Formula; Space group; System; Theory; Remark; Combined contribution of all hafnium atoms to the net spin magnetisation [electrons]; Combined contribution of all lanthanum atoms to the net spin magnetisation [electrons]; Combined contribution of all oxygen atoms to the net spin magnetisation [electrons]
o-hafnium oxide; Pca21, No. 29; Vac_O–La_Hf center, q = 0, S = 1/2, 3-fold coordinated O site with a mean Hf–O distance of 2.10 Å, approximate C1 symmetry; HSE06; the electron may be partly the host's own; 0.47; 0.21; 0.33